First-principles data

[GGA-PBE] rhombohedral sodium indium oxide NaInO2 (R-3m), +0.8% (0001) biaxial strain: mean atomic volume = 13.1 Å³ per atom
[GGA-PBEsol] tetragonal titanium chromium carbide TiCrC2 (P4/mmm), same cell size and shape as TiNbC2: magnetic moment per atom = 0.41 μB/atom
[MACE-MPA-0 (machine-learned potential)] tetragonal Pb2ZnSSe2 (I-4m2): ΔEf = -0.45 eV per atom
[GGA-PBE] Pd2PtNi5 (Cmmm), on the lattice of Fe2PtNi5: magnetic moment per atom = 0.52 μB/atom
[GGA-PBEsol] güggenite (MgCu2O3), +1.5% (001) biaxial strain: distance from O to its farthest first-shell neighbor = 2.141 Å, ε⊥ (normal to the (001) plane) = -1.349 %
[GGA-PBE] trigonal intermetallic GaAl (P-3m1), +2.4% (0001) biaxial strain (remark: doubtful): E_strain = 7.190 meV atom⁻¹
[SCAN] NiAs-type MnTe, -3% biaxial strain in (0001), no Poisson relaxation: calculated direct band gap = 0.950 eV [experiment: unstrained MnTe (NiAs type, P63/mmc): smallest direct gap 1.3 eV (approximate)]
[r²SCAN+D3(BJ)] trigonal TaWS3Se (P3m1): mean atomic volume = 19.3 Å³ per atom